DFT results

With DFT (LDA), we obtain for SnZn2SeTe2 (space group P-3m1) a DOS within ~0.2 eV of E_F of 0.201 states/eV per atom. Calculations on the tantalum niobium carbide Ta4NbC5 (space group R-3m) with DFT-PBE yield a DOS within ~0.2 eV of E_F of 0.341 states/eV per atom.